Calculated properties

B bound to a monovacancy in cubic nickel (Ni) in Fm-3m (FM order, equilibrium vacancy population, B2H6/H2 mixture at 1 bar per gas, ignoring compound formation) was studied in RPBE (remark: not checked against measurements; beyond the dilute limit, so only a formal value), where its log10 of the solubility in B atoms per host atom (400 °C) equals 1.6 and its log10 of the solubility in B atoms per host atom (800 °C) equals 3.8. B bound to a monovacancy in cubic niobium metal (Nb) in Im-3m (vacancies in thermal equilibrium, B2H6 and H2 partial pressures of 1 bar each, neglecting compound formation) was studied in r²SCAN+rVV10 on rescaled r²SCAN geometries (remark: not checked against measurements; beyond the dilute limit, so only a formal value), where its log10 of the solubility in B atoms per host atom (400 °C) equals -1.4 and its log10 of the solubility in B atoms per host atom (800 °C) equals 2.1. B at an interstitial site (B_i) in cubic vanadium (V) in Im-3m (in equilibrium with B2H6 and H2 at 1 bar each, compound phases excluded) was studied in r²SCAN (remark: this method missed its lab check on heats of solution; run without spin, though r2SCAN would give the crystal moments; beyond the dilute limit, so only a formal value), where its log10 of the solubility in B atoms per host atom (100 °C) equals 6.1, its log10 of the solubility in B atoms per host atom (400 °C) equals 5.9 and its log10 of the solubility in B atoms per host atom (800 °C) equals 5.9. Within RPBE on rescaled r²SCAN geometries, B bound to a monovacancy in cubic tantalum metal (Ta) in Im-3m (vacancies in thermal equilibrium, B2H6 and H2 partial pressures of 1 bar each, neglecting compound formation) (remark: not checked against measurements) is found to have a log10 of the solubility in B atoms per host atom (100 °C) of -16.7 and a log10 of the solubility in B atoms per host atom (400 °C) of -6.1.